Task: estimate the r²SCAN result for phi-AgIn2 (#140).
Answer: theoretical density 8.33 g/cm³, decomposition energy ΔE_d (compound minus competing phases) 19 meV atom⁻¹, cohesive energy E_c 2.60 eV per atom and density of states at the Fermi energy 0.38 per eV per atom

Q: What does r²SCAN give for Ni2ZrGe (#194)?
A: The theoretical density is 8.20 g/cm³, the decomposition energy ΔE_d (compound minus competing phases) is 32 meV atom⁻¹, the cohesive energy E_c is 5.36 eV per atom and the density of states at the Fermi energy is 0.64 per eV per atom.

Q: What does r²SCAN give for Zr2PbC (#194)?
A: The theoretical density is 8.93 g/cm³, the decomposition energy ΔE_d (compound minus competing phases) is -37 meV atom⁻¹, the cohesive energy E_c is 6.25 eV per atom and the density of states at the Fermi energy is 0.41 per eV per atom.
Experiment gives Zr2PbC (P63/mmc) a density of 9.2 g/cm³ (M2AX (211 MAX phase), theoretical density from lattice parameters).

Q: What does r²SCAN give for Ba8Zr3Sb4O24 (#221)?
A: The theoretical density is 6.52 g/cm³, the decomposition energy ΔE_d (compound minus competing phases) is 5 meV atom⁻¹ and the cohesive energy E_c is 5.72 eV per atom.

Task: estimate the r2SCAN+D4 result for ordered Bi2Se1.5S1.5 (#160).
Answer: theoretical density 6.99 g/cm³ and decomposition energy ΔE_d (compound minus competing phases) 9 meV atom⁻¹

Task: estimate the r2SCAN+rVV10 result for Ca3SbI3 (#214).
Answer: theoretical density 4.07 g/cm³, decomposition energy ΔE_d (compound minus competing phases) -18 meV atom⁻¹ and cohesive energy E_c 3.64 eV per atom

Task: estimate the r²SCAN result for Zr3TaC4 (#221).
Answer: theoretical density 8.35 g/cm³, decomposition energy ΔE_d (compound minus competing phases) 26 meV atom⁻¹, cohesive energy E_c 7.87 eV per atom and density of states at the Fermi energy 0.20 per eV per atom

Task: estimate the r²SCAN result for SrTa2Sb2O9 (#42).
Answer: theoretical density 7.12 g/cm³, decomposition energy ΔE_d (compound minus competing phases) 33 meV atom⁻¹ and cohesive energy E_c 6.01 eV per atom

Q: What does r²SCAN give for YSc3O6 (#11)?
A: The theoretical density is 4.61 g/cm³, the decomposition energy ΔE_d (compound minus competing phases) is 42 meV atom⁻¹ and the cohesive energy E_c is 7.15 eV per atom.

Q: What does r²SCAN give for KAuGa (P213)?
A: The theoretical density is 5.98 g/cm³, the decomposition energy ΔE_d (compound minus competing phases) is 3 meV atom⁻¹, the cohesive energy E_c is 2.72 eV per atom and the density of states at the Fermi energy is 0.33 per eV per atom.

Q: What does r2SCAN+rVV10 give for glaserite-type tripotassium sodium diselenate (#164)?
A: The theoretical density is 3.29 g/cm³, the decomposition energy ΔE_d (compound minus competing phases) is -8 meV atom⁻¹ and the cohesive energy E_c is 3.88 eV per atom.

Task: estimate the r²SCAN result for ZnGaAlO4 (#74).
Answer: theoretical density 5.44 g/cm³, decomposition energy ΔE_d (compound minus competing phases) 8 meV atom⁻¹ and cohesive energy E_c 5.20 eV per atom

Q: What does r²SCAN give for wurtzite-derived Mg2SbN3 (Cmc21)?
A: The theoretical density is 4.35 g/cm³, the decomposition energy ΔE_d (compound minus competing phases) is -14 meV atom⁻¹ and the cohesive energy E_c is 3.92 eV per atom.

Q: What does r²SCAN give for ScZr (#187)?
A: The theoretical density is 4.72 g/cm³, the decomposition energy ΔE_d (compound minus competing phases) is 37 meV atom⁻¹, the cohesive energy E_c is 4.83 eV per atom and the density of states at the Fermi energy is 1.26 per eV per atom.

Task: estimate the r²SCAN result for Ta2Ga (#140).
Answer: theoretical density 14.26 g/cm³, decomposition energy ΔE_d (compound minus competing phases) -3 meV atom⁻¹, cohesive energy E_c 6.56 eV per atom and density of states at the Fermi energy 0.46 per eV per atom

Q: What does r²SCAN give for Th3Ge2 (P4/mbm)?
A: The theoretical density is 10.50 g/cm³, the decomposition energy ΔE_d (compound minus competing phases) is -4 meV atom⁻¹, the cohesive energy E_c is 5.87 eV per atom and the density of states at the Fermi energy is 0.83 per eV per atom.
In the lab, it shows a density of 10.54 g/cm³ (Th3Si2 type, X-ray).

Task: estimate the r²SCAN result for Ti2Si (#140).
Answer: theoretical density 4.44 g/cm³, decomposition energy ΔE_d (compound minus competing phases) -1 meV atom⁻¹, cohesive energy E_c 5.39 eV per atom and density of states at the Fermi energy 0.43 per eV per atom

Task: estimate the r²SCAN result for lanthanum oxytelluride (#139).
Answer: theoretical density 6.47 g/cm³, decomposition energy ΔE_d (compound minus competing phases) -219 meV atom⁻¹ and cohesive energy E_c 6.46 eV per atom

Q: What does r²SCAN give for Sc5Ge3 (#193)?
A: The theoretical density is 4.57 g/cm³, the decomposition energy ΔE_d (compound minus competing phases) is -107 meV atom⁻¹, the cohesive energy E_c is 4.89 eV per atom and the density of states at the Fermi energy is 0.55 per eV per atom.

Task: estimate the r²SCAN result for Zr2TaC2 (#15).
Answer: theoretical density 8.71 g/cm³, decomposition energy ΔE_d (compound minus competing phases) 48 meV atom⁻¹, cohesive energy E_c 7.73 eV per atom and density of states at the Fermi energy 0.32 per eV per atom

Task: estimate the r²SCAN result for TiFe (#221).
Answer: theoretical density 6.79 g/cm³, decomposition energy ΔE_d (compound minus competing phases) -49 meV atom⁻¹, cohesive energy E_c 4.90 eV per atom and density of states at the Fermi energy 0.19 per eV per atom
Measurements on it find a density of 6.5 g/cm³ (CsCl type).

Task: estimate the r2SCAN+rVV10 result for Sb10Se3 (#166).
Answer: theoretical density 6.31 g/cm³, decomposition energy ΔE_d (compound minus competing phases) 18 meV atom⁻¹, cohesive energy E_c 2.87 eV per atom and density of states at the Fermi energy 0.08 per eV per atom

Task: estimate the r²SCAN result for PrRh2Ge2 (#139).
Answer: theoretical density 8.94 g/cm³, decomposition energy ΔE_d (compound minus competing phases) -63 meV atom⁻¹ and density of states at the Fermi energy 0.54 per eV per atom

Task: estimate the r2SCAN+rVV10 result for Ga4BiAs3 (#215).
Answer: theoretical density 6.02 g/cm³, decomposition energy ΔE_d (compound minus competing phases) 57 meV atom⁻¹, cohesive energy E_c 3.26 eV per atom and density of states at the Fermi energy 0.00 per eV per atom

Q: What does r²SCAN give for Mg4OSe3 (#31)?
A: The theoretical density is 3.37 g/cm³, the decomposition energy ΔE_d (compound minus competing phases) is 95 meV atom⁻¹ and the cohesive energy E_c is 3.92 eV per atom.

Q: What does r²SCAN give for NaNi4Zn8 (#139)?
A: The theoretical density is 7.32 g/cm³, the decomposition energy ΔE_d (compound minus competing phases) is 17 meV atom⁻¹, the cohesive energy E_c is 2.61 eV per atom and the density of states at the Fermi energy is 0.37 per eV per atom.

Task: estimate the r²SCAN result for θ-copper dialuminide.
Answer: theoretical density 4.52 g/cm³, decomposition energy ΔE_d (compound minus competing phases) 52 meV atom⁻¹, cohesive energy E_c 3.85 eV per atom and density of states at the Fermi energy 0.32 per eV per atom
As measured, it has a density of 4.27 g/cm³ (θ).

Task: estimate the r²SCAN result for Zr4BN3 (#221).
Answer: theoretical density 6.87 g/cm³, decomposition energy ΔE_d (compound minus competing phases) 21 meV atom⁻¹, cohesive energy E_c 7.08 eV per atom and density of states at the Fermi energy 0.30 per eV per atom

Task: estimate the r²SCAN result for TaNbO4 (I41).
Answer: theoretical density 8.00 g/cm³, decomposition energy ΔE_d (compound minus competing phases) 47 meV atom⁻¹ and cohesive energy E_c 7.13 eV per atom

Q: What does r²SCAN give for YRh3Si2 (#74)?
A: The theoretical density is 7.99 g/cm³, the decomposition energy ΔE_d (compound minus competing phases) is -37 meV atom⁻¹, the cohesive energy E_c is 6.09 eV per atom and the density of states at the Fermi energy is 0.16 per eV per atom.

Task: estimate the r²SCAN result for HfCuGeAs (P4/nmm).
Answer: theoretical density 9.89 g/cm³, decomposition energy ΔE_d (compound minus competing phases) 19 meV atom⁻¹, cohesive energy E_c 4.81 eV per atom and density of states at the Fermi energy 0.13 per eV per atom

Task: estimate the r²SCAN result for YZrN2 (#166).
Answer: theoretical density 6.57 g/cm³, decomposition energy ΔE_d (compound minus competing phases) -7 meV atom⁻¹, cohesive energy E_c 6.82 eV per atom and density of states at the Fermi energy 0.23 per eV per atom